{"compound": "InBNAs", "space_group": "P3m1", "system": "on the lattice of GaBNAs", "method": "DFT (LDA)", "density of electronic states g(E) within roughly 0.4 eV on either side of the Fermi level [states/eV per atom]": 0.272}
{"compound": "Sn2Si4C5Ge", "space_group": "Pm", "system": "-2.4% uniaxial strain along [100]", "method": "DFT-r2SCAN", "density of electronic states g(E) within roughly 0.4 eV on either side of the Fermi level [states/eV per atom]": 0.085, "strain energy Es [meV/atom]": 4.908, "stress along the uniaxial loading direction (positive for tension) [GPa]": -4.759}
{"compound": "Fe9Ga2Al", "space_group": "I4/mmm", "method": "vdW-DF-cx", "density of electronic states g(E) within roughly 0.4 eV on either side of the Fermi level [states/eV per atom]": 0.947, "near-EF spin polarization [%]": -39.21, "maximum spin magnetic moment on a single atom [Bohr magnetons]": 2.403}
{"compound": "HfVO4", "space_group": "P-421m", "system": "spins ferromagnetic", "method": "DFT-PBEsol", "density of electronic states g(E) within roughly 0.4 eV on either side of the Fermi level [states/eV per atom]": 0.354, "near-EF spin polarization [%]": 95.19, "maximum spin magnetic moment on a single atom [Bohr magnetons]": 1.001}
{"compound": "Hf2Ti2AlN3", "space_group": "P-3m1", "method": "DFT-PBE", "density of electronic states g(E) within roughly 0.4 eV on either side of the Fermi level [states/eV per atom]": 0.286}
{"compound": "Rh5B4", "space_group": "P63/mmc", "system": "+1.2% biaxial strain in the (10-10) plane", "method": "DFT-PBEsol", "remark": "doubtful", "density of electronic states g(E) within roughly 0.4 eV on either side of the Fermi level [states/eV per atom]": 0.329}
{"compound": "KFe2S6", "space_group": "Fd-3m", "system": "on the lattice of KOs2S6", "method": "DFT-PBE", "density of electronic states g(E) within roughly 0.4 eV on either side of the Fermi level [states/eV per atom]": 0.866, "near-EF spin polarization [%]": -30.65, "maximum spin magnetic moment on a single atom [Bohr magnetons]": 2.057}
{"compound": "Sn2C", "space_group": "P3m1", "method": "SCAN", "density of electronic states g(E) within roughly 0.4 eV on either side of the Fermi level [states/eV per atom]": 0.243}
{"compound": "Ti5Ga4", "space_group": "P63/mcm", "system": "+3% uniaxial strain along [0001], other dimensions held", "method": "DFT-PBEsol", "density of electronic states g(E) within roughly 0.4 eV on either side of the Fermi level [states/eV per atom]": 1.080, "strain energy Es [meV/atom]": 7.919, "stress along the uniaxial loading direction (positive for tension) [GPa]": 5.989}
{"compound": "TaMo3S7Te", "space_group": "Cm", "method": "PBE+D3(BJ)", "density of electronic states g(E) within roughly 0.4 eV on either side of the Fermi level [states/eV per atom]": 0.258}
{"compound": "AgCuAs2S2", "space_group": "Pmn21", "system": "-2% biaxial strain in the (010) plane", "method": "TPSS", "density of electronic states g(E) within roughly 0.4 eV on either side of the Fermi level [states/eV per atom]": 0.075}
{"compound": "CuAl5", "space_group": "P-3m1", "system": "-4.5% uniaxial strain along [0001], other dimensions held", "method": "DFT-r2SCAN", "density of electronic states g(E) within roughly 0.4 eV on either side of the Fermi level [states/eV per atom]": 0.324, "strain energy Es [meV/atom]": 15.27, "stress along the uniaxial loading direction (positive for tension) [GPa]": -7.066}
{"compound": "WMoN2", "space_group": "P3m1", "system": "-1.2% biaxial strain in the (0001) plane", "method": "DFT-r2SCAN", "density of electronic states g(E) within roughly 0.4 eV on either side of the Fermi level [states/eV per atom]": 0.646}
{"compound": "AuAg9InSb", "space_group": "Pm", "method": "DFT-r2SCAN", "density of electronic states g(E) within roughly 0.4 eV on either side of the Fermi level [states/eV per atom]": 0.245}
{"compound": "TiMn4Al8", "space_group": "I4/mmm", "method": "DFT-PBE", "density of electronic states g(E) within roughly 0.4 eV on either side of the Fermi level [states/eV per atom]": 0.733}
{"compound": "Ga6SbPS4", "space_group": "C2/m", "method": "DFT-PBE", "density of electronic states g(E) within roughly 0.4 eV on either side of the Fermi level [states/eV per atom]": 0.279}
{"compound": "Pt4SSeTe6", "space_group": "P3m1", "method": "optB88-vdW", "remark": "doubtful", "density of electronic states g(E) within roughly 0.4 eV on either side of the Fermi level [states/eV per atom]": 0.488}
{"compound": "NaMo2O4", "space_group": "I41/amd", "method": "DFT-PBE", "remark": "doubtful: the average over energy may be far from the value at the Fermi level itself, and can even change the other way", "density of electronic states g(E) within roughly 0.4 eV on either side of the Fermi level [states/eV per atom]": 0.478}
{"compound": "TaNbN2", "space_group": "P2/m", "method": "DFT (LDA)", "density of electronic states g(E) within roughly 0.4 eV on either side of the Fermi level [states/eV per atom]": 0.420}
{"compound": "HfW2TiO8", "space_group": "Cmmm", "system": "+1% uniaxial strain along [001]", "method": "DFT (LDA)", "density of electronic states g(E) within roughly 0.4 eV on either side of the Fermi level [states/eV per atom]": 0.401}
{"compound": "LiV2O4", "space_group": "Fd-3m", "system": "-4.5% uniaxial strain along [001]", "method": "DFT (LDA)", "density of electronic states g(E) within roughly 0.4 eV on either side of the Fermi level [states/eV per atom]": 0.677, "near-EF spin polarization [%]": 54.63, "maximum spin magnetic moment on a single atom [Bohr magnetons]": 0.962}
{"compound": "W3HfS8", "space_group": "P-6m2", "method": "r2SCAN+rVV10", "density of electronic states g(E) within roughly 0.4 eV on either side of the Fermi level [states/eV per atom]": 0.093}
{"compound": "W3Mo5N8", "space_group": "Cm", "system": "+2% biaxial strain in the (001) plane", "method": "DFT-r2SCAN", "density of electronic states g(E) within roughly 0.4 eV on either side of the Fermi level [states/eV per atom]": 0.349}
{"compound": "Mn6Pt5Cu", "space_group": "Pmmm", "system": "-2.4% biaxial strain in the (010) plane", "method": "DFT-PBE", "density of electronic states g(E) within roughly 0.4 eV on either side of the Fermi level [states/eV per atom]": 0.643, "near-EF spin polarization [%]": -16.60, "maximum spin magnetic moment on a single atom [Bohr magnetons]": 3.772, "strain energy Es [meV/atom]": 6.424}
{"compound": "Ni4Cu3Sn7", "space_group": "P3m1", "system": "on the lattice of Ni4Cu3In7", "method": "DFT-PBEsol", "density of electronic states g(E) within roughly 0.4 eV on either side of the Fermi level [states/eV per atom]": 0.751, "near-EF spin polarization [%]": -10.86, "maximum spin magnetic moment on a single atom [Bohr magnetons]": 0.238}
{"compound": "NbWSn2S8", "space_group": "P3m1", "system": "at 6 GPa", "method": "r2SCAN+rVV10", "remark": "doubtful", "density of electronic states g(E) within roughly 0.4 eV on either side of the Fermi level [states/eV per atom]": 0.232}
{"compound": "TaNb5As3P3", "space_group": "Cm", "system": "+3.6% shear strain between [010] and [001]", "method": "DFT-PBE", "density of electronic states g(E) within roughly 0.4 eV on either side of the Fermi level [states/eV per atom]": 0.286}
{"compound": "TiV2NbO8", "space_group": "Cmm2", "system": "+1.5% shear strain between [001] and [100]", "method": "r2SCAN+rVV10", "density of electronic states g(E) within roughly 0.4 eV on either side of the Fermi level [states/eV per atom]": 0.282, "near-EF spin polarization [%]": 99.72, "maximum spin magnetic moment on a single atom [Bohr magnetons]": 1.504}
{"compound": "Sn5SbAs6", "space_group": "Cm", "method": "PBE+D3(BJ)", "density of electronic states g(E) within roughly 0.4 eV on either side of the Fermi level [states/eV per atom]": 0.389}
{"compound": "Ag3CuAl8", "space_group": "C222", "system": "-0.8% biaxial strain in the (001) plane", "method": "DFT-PBE", "remark": "doubtful", "density of electronic states g(E) within roughly 0.4 eV on either side of the Fermi level [states/eV per atom]": 0.316, "strain energy Es [meV/atom]": 0.818}
{"compound": "V3WSi8", "space_group": "Immm", "method": "DFT-PBEsol", "density of electronic states g(E) within roughly 0.4 eV on either side of the Fermi level [states/eV per atom]": 0.379}
{"compound": "PbSi2S", "space_group": "Cm", "system": "at 4.5 GPa", "method": "rev-vdW-DF2", "remark": "doubtful", "density of electronic states g(E) within roughly 0.4 eV on either side of the Fermi level [states/eV per atom]": 0.309}